Crystal, Space group, System, Method, DOS near E_F (about ±0.2 eV) [states/eV per atom]
N2ScZr(110) surface, P4/mmm, 11.3 Å film, PBEsol, 0.283
Ni2PtRu3(100) surface, Pmma, 7.4 Å film, r²SCAN, 1.575